Formula  Space group  Case  Theory  Remark  Result
monoclinic HfO$_{2}$  P2$_{1}$/c  (Ba$_\text{Hf}$–Ta$_\text{Hf}$) defect complex, charge -2, spin 1/2, about C1 symmetry, nucleus: O with 3 Hf at 2.02 to 2.40 Å, 1 O at 2.32 Å and 1 Ta at 2.35 Å, 2.35 Å from the atom with the most spin  r²SCAN on HSE06 geometries  -  C$_{Q}$(¹⁷O) 1.75 MHz; atomic spin population (Voronoi partitioning) 0.033 electrons
sapphire (Al$_{2}$O$_{3}$)  -  (Cl$_\text{O}$–Ga$_\text{Al}$) defect complex, charge 0, spin 1/2, about C1 symmetry, nucleus: O with 3 Al at 1.83 to 1.93 Å and 1 Ga at 1.98 Å, 1.98 Å from the atom with the most spin  DD-PBE0 on HSE06 geometries  this charge is never the stable one; the sign means little, as η is near 1  C$_{Q}$(¹⁷O) 1.62 MHz